Computed values

Within r2SCAN on HSE06 geometries, a vacancy of La in hexagonal La2O3 [P-3m1] (charge -2, spin 1/2, about Cs symmetry, nucleus: La with 7 O at 2.29 to 2.93 Å, 4.86 Å from the atom with the most spin) (remark: this charge is never the stable one; the state is in doubt; the isotropic part lacks core polarization) is found to have an isotropic hyperfine constant a_iso of ¹³⁹La of 39.4 MHz and an anisotropic ¹³⁹La hyperfine coupling constant b (A∥ = a + 2b) of 18.1 MHz.